Simulation summary

- OH-terminated α-cristobalite SiO2(101) with 4.9 single Si-OH groups per nm², band of the rock of CH3 bonded to Al (mixed with the motion of the slab's own bonds; antisymmetric Al-O stretch of O bonded to two Al and C; the lower in wavenumber of 2 such; 6 modes per cell) at the reacting site after the step O-SiMe3* + [AlMe2(OiPr)]2 → O-Al2Me3(OiPr)2* + SiMe4 (earlier: SiMe3(NMe2) binds at O-H and loses NMe2 as HNMe2), 1.6 nm² cell: GGA-PBEsol (remark: such values missed their lab check in r2SCAN+rVV10; the product may have lower forms; less sure, as it couples to atoms that were held) intensity-weighted harmonic frequency ΣI_iω_i/ΣI_i 633 cm^-1